Formula & Symmetry & Functional & Remark & Formation enthalpy [eV atom⁻¹] \\
\hline
BaAsO3 & Fm-3m & HSE06 & - & -1.85 \\
Be2Mg2STe3 & Pmm2 & PBEsol & - & -0.65 \\
ordered Zr$_{0.5}$Ti$_{0.5}$Ir$_3$ & P4/mmm & PET-MAD-S 1.6 (machine-learned potential) & - & -0.79 \\
Ta$_4$AlSi & I422 & vdW-DF2 & - & -0.27 \\
In$_3$Al$_3$P$_5$Sb & Cm & r2SCAN & - & -0.45 \\
Ag$_2$SrCdCl$_6$ & R3 & PBEsol & - & -1.26 \\
SrLaRu$_2$Ge$_2$ & P4mm & AM05 & - & -0.55 \\
ordered In$_{0.5}$Al$_{0.5}$As$_{0.75}$P$_{0.25}$ & R3m & PET-MAD-S 1.6 (machine-learned potential) & - & -0.48 \\
Zr$_2$Co$_3$Al & R$\bar{3}$m & TPSS & doubtful: it includes the strain energy of another functional's geometry & -0.43 \\
2H-VTe$_2$ & P6$_3$/mmc & SCAN & doubtful: it includes the strain energy of another functional's geometry & -0.37 \\
KSnSe$_2$S & P$\bar{1}$ & HSE06 & doubtful: it relaxed to a cell whose proportions differ from the given one's by over 8% & -0.71 \\
Ca2MgY & P4mm & mBEEF & - & -0.01 \\
CaAg2S2 & I41/amd & HSE06 & - & -0.96 \\
Ag2CdSiSeTe3 & Cm & r2SCAN+rVV10+SOC & - & -0.22 \\
CuAl2-type AgIn$_2$ & - & LDA & - & -0.06 \\
Ca5OSe4 & I-4m2 & MACE-MPA-0+D3(BJ) (machine-learned potential) & - & -2.02 \\